Calculated properties

gaseous Mo(EtCp)(CO), name: carbonyl(ethylcyclopentadienyl)molybdenum | ωB97M-V//ωB97X-D3(BJ) (remark: a ground state's spin is unsure) | adiabatic electron affinity 0.66 eV
Co diffusion along the coincidence interface of Cu(111) with C-terminated 3C-SiC(-1-1-1), lattices matched 13:9 by surface cells, in-plane rotation 13.9°, SiC lattice strained to fit by -1.4% and -1.4% | r²SCAN (remark: this method missed its lab check; an idealized interface) | segregation energy from its most stable site in bulk Cu (negative if bound) -0.21 eV
reaction Si3H8* → SiH3SiHSiH3* + H* on Si-terminated IrSi(011) (axes b < a < c) precovered with 2.5 CH2CHCH2 per nm², supercell area of 1.57 nm² | r2SCAN+rVV10//rev-vdW-DF2 (remark: the same calculation in rev-vdW-DF2 missed its lab check on clean surfaces' barriers; the layer rearranges into a higher form than its reference, and a lower one may exist) | energy of the transition state relative to the gas-phase reactant 0.35 eV
HCHO(ad) → HCO(ad) + H(ad) on Cp/Ir(111) (Cp precoverage 1.9 × 10¹⁴ cm⁻²), supercell area of 1.61 nm² | optB88-vdW//rev-vdW-DF2 (remark: not checked against measurements; the layer has a lower arrangement that the search missed) | reaction energy (each species adsorbed separately) -0.55 eV
HfSiO4 (I41/amd), Zn on Hf's site, net spin 1 μB at charge -1 and 0 μB at charge -2 | HSE06 + one-dimensional multiphonon theory (remark: one charge is never the lowest (negative U); the carrier changes its orbital on the way; from an extrapolated curve; other routes probably dominate; such values missed their lab check badly, and real capture can be far faster) | direct multiphonon capture cross-section at 300 K (hole capture at charge -2) 3.9e-15 cm² | direct multiphonon capture cross-section at 150 K (hole capture at charge -2) 7.8e-15 cm² | direct multiphonon capture cross-section at 450 K (hole capture at charge -2) 2.5e-15 cm² | direct multiphonon capture coefficient at 300 K (hole capture at charge -2) 2.4e-08 cm³/s | activation energy of the capture cross-section near 300 K (hole capture at charge -2) -0.03 eV
bare Ta(110), ordered monolayer of the phosphonic acid C4H11O3P (R-PO(OH)2 → RPO3* + H2, R = butyl), 3.72 molecules per nm², 2 per cell | r2SCAN+rVV10 on rev-vdW-DF2 geometries (remark: this kind of calculation missed its lab check; such changes were mostly too negative) | change in work function on coating -2.85 eV
cleavage of the W–O bond by aqueous F⁻ in the WO2(OH)-OWO2OH cluster model of WO3, no added explicit water, 1 mol L⁻¹ etchant, pathway initiated by coordination of the incoming group at the metal | PBE0-D3(BJ)/SMD//B3LYP-D4 (remark: this method missed its lab check; the change with temperature is unreliable; the metal has fewer neighbors than in many solids, so may react far more easily than its film; the metal may hold too few waters; with so few waters the barrier may be far off; ωB97M-V's barriers on metals are below measured ones; forms with a further bridge, which can be much lower, were left out) | log10 of the Eyring rate per bond in s⁻¹ (80 °C, 1 mol/L of etchant) 9.0
RuTi (#221), gallium-for-titanium substitution (Ga_Ti) | RPBE on r2SCAN geometries (remark: not checked against measurements) | solution energy (against bulk Ga and bulk Ti) 0.25 eV
interstitial H near the Al2SiO5/GaN(0001) interface, 1.8 Å inside the amorphous Al2SiO5 from interface 1, where it meets the Ga face (0001) of GaN, charge +1 geometry bonded to 1 O, charge -1 geometry bonded to 1 Si | HSE (remark: one site in one model; a metastable level; includes a wider rearrangement of the stack; the H stays a proton, with its electrons on the stack's own atoms; not converged with the cell's size; this method missed its lab check) | transition level above valence band of GaN (0/-1) 1.14 eV | transition level below conduction band of GaN (0/-1) 2.07 eV | transition level above valence band of amorphous Al2SiO5 (0/-1) 1.95 eV | transition level below conduction band of amorphous Al2SiO5 (0/-1) 3.76 eV
WS2, 6 layers, stacked AbA BcB CaC BcB AbA BcB, stacking sequence read from the bottom up, capital letters denote anions | DFT-LDA (remark: not checked against measurements) | valence band maximum relative to the vacuum above -5.242 eV | conduction band minimum relative to the vacuum above -4.331 eV
(0001)-oriented beta-Si3N4 with surface concentrations of 6.0 NH2/nm2 and 6.0 NH/nm2, reaction N-H* + BEt3 → N-BEt2* + C2H6 (first ligand exchange), cell area 1.50 nm² | r2SCAN+rVV10 (remark: charges from the smooth valence density) | Bader charge of the reacting N atom at the transition state -1.87 e | Bader charge of the reacting H atom at the transition state 0.31 e | Bader charge of the reacting B atom at the transition state 2.01 e | Bader charge of the reacting C atom at the transition state -0.40 e
amorphous Ga-Zn oxide (Ga:Zn = 1:2), O atom (bonded to 1 Ga and 3 Zn; to 1 Ga and 2 Zn without the defect; 3.74 Å from the defect) at interstitial H (charge +1; as a hydroxyl; nearest metals Ga at 2.4 Å, Zn at 2.5 Å, Zn at 2.6 Å, Zn at 2.8 Å and Ga at 2.9 Å) | LAK on r2SCAN geometries (remark: such values missed their lab check; a learned potential made the glass; includes a lasting rearrangement of the glass) | quadrupole coupling C_Q of ¹⁷O -2.75 MHz
ClF3 on GaN(0001) with the top Ga atoms 75% NH2- and 25% NH3-covered, coverage 0.95 per nm², reacted: split into F2Cl (unbound) and F (on N), 1 Cl-F bond opened | rev-vdW-DF2//r2SCAN+rVV10 (remark: not checked against measurements; the slab has an unscreened polarization field; other products may be lower) | reactive adsorption energy from the gas (negative if exothermic) -2.11 eV
polar o-Hf0.5Zr0.5O2 co-doped on the cation sublattice with Sc (6.25%) and P (6.25%), at zero stress, single quasirandom Hf14Zr14Sc2P2O64 supercell without domain walls, tensor axes: 1 long axis, 3 along P (P = 0 in fluorite) | GGA-PBEsol (remark: not checked against measurements; linear only in small strains) | piezoelectric constant e31 -0.82 C/m² | piezoelectric constant e32 -1.33 C/m² | piezoelectric constant e15 0.15 C/m² | piezoelectric constant e24 0.81 C/m²
free-standing (-111) slab of monoclinic (P21/c) HfO2 with 6 cation layers, bare slab, 1 Ba_Hf + 1 V_O per 44 Å² cell, Ba in the 2nd cation layer | r2SCAN+rVV10 (remark: not checked against measurements) | mean change on doping in the bond vectors of cation layer 1 (counted from the face near the dopants) 0.76 Å | mean change on doping in the bond vectors of cation layer 2 (counted from the face near the dopants) 0.83 Å | mean change on doping in the bond vectors of cation layer 3 (counted from the face near the dopants) 0.21 Å | mean change on doping in the bond vectors of cation layer 4 (counted from the face near the dopants) 0.05 Å | mean change on doping in the bond vectors of cation layer 5 (counted from the face near the dopants) 0.02 Å | mean change on doping in the bond vectors of cation layer 6 (counted from the face near the dopants) 0.01 Å
an O vacancy holding one H in amorphous In-La oxide (In:La = 5:1), charge 0, with H bonded to In at 1.79 Å, La at 2.87 Å, and 2.62 Å from the nearest O | r²SCAN (remark: a learned potential made the glass) | Bader charge of H -0.41 e
Si0.5Ge0.5 (100) (2x1, H termination, 1 H/dimer atom), reaction Si-H* + SiCl4 → Si-SiCl3* + HCl (ligand exchange on a hydrogen-ended surface), 1.22 nm² supercell | transition-state theory on HSE06-D3(BJ)//r2SCAN+rVV10 (remark: not checked against measurements; one random arrangement of the alloy) | log10 of the rate constant of crossing the barrier in s⁻¹ (from the adsorbed state, 300 °C) -3.6 | log10 of the rate constant of crossing the barrier in s⁻¹ (from the adsorbed state, 400 °C) -1.1
ScAl7N8 (Cm), Au on Sc's site, an ordered alloy | HSE | emission width at 300 K (hole capture at charge -2) 0.50 eV
TiSi (Pnma), antisite disorder, long-range order parameter 0.90, where 1 is ordered and 0 random, begun with parallel moments, atoms at rest, averaged over directions, two spin channels in parallel | PBEsol + Kubo-Greenwood (remark: not checked against measurements; spin mixing could raise it; may be somewhat high, as the method gives the perfect crystal a resistivity too; the host has few or slow carriers, so it may be off severalfold; relaxed without spin) | residual resistivity 167 μΩ cm
amorphous gallium-zinc oxide (1:5 Ga:Zn), Zn atom (bonded to 4 O; 3.45 Å from the defect) at interstitial H (charge -1; as H on metal; nearest metals Zn at 1.6 Å, Zn at 1.7 Å, Ga at 3.3 Å, Zn at 3.4 Å and Zn at 3.5 Å) | r²SCAN (remark: such values missed their lab check; a learned potential made the glass; usually not the lowest form at this charge; includes a lasting rearrangement of the glass; the sign means little, as η is near 1) | quadrupole coupling C_Q of ⁶⁷Zn 22.6 MHz | field-gradient asymmetry η 0.93
a-HfAl2O5, one H2 molecule, at one cell's bottleneck, in a ring of 4 Al, 2 Hf and 6 O atoms, centred 1.5 Å from the nearest atom of the undisturbed glass, closest contact H to O 2.08 Å | r2SCAN+rVV10 (remark: not checked against measurements; a learned potential made the glass; for the intact gas, which may also react with the glass) | barrier to permeation (highest point of the easiest path through the glass, relative to the free gas) 1.40 eV | barrier to diffusion (highest point of the easiest path through the glass, relative to the lowest site) 0.86 eV | zero-point correction to the barrier to permeation 0.16 eV
bare Cu(111), I atom (bonded to 3 Cu of the surface; one of 2 alike) of reacted BI3 (split into BI (on Cu) and 2 × I (on Cu)), coverage 1.14 per nm² | r2SCAN+rVV10 (remark: other products may be lower) | shortest bond length I-Cu (to the surface) 2.64 Å | longest bond length I-Cu (to the surface) 2.70 Å | height above the adsorbate-free surface's top heavy atom 2.2 Å
surface-hydroxylated m-HfO2(-111) (2.3 OH_t and 2.3 OH_br per nm²), intact adsorbed Mo(NtBu)2(NMe2)2, 0.57 nm⁻² coverage | r2SCAN on r2SCAN+rVV10 geometries | shift of the vacuum level by the adsorbate (relative to the adsorbate-free surface) -0.71 eV
free-standing slab model of the anatase (I41/amd) TiO2 (101) surface containing 6 cation layers, 1 Sr_Ti and 1 V_O in a bare 2×1 cell of 39 Å², dopants in the first subsurface cation layer | one-shot HSE06 on r2SCAN+rVV10 orbitals and geometries (remark: the same calculation in r2SCAN+rVV10 missed its lab check) | segregation energy from the film's middle (negative if favorable) -0.835 eV per Sr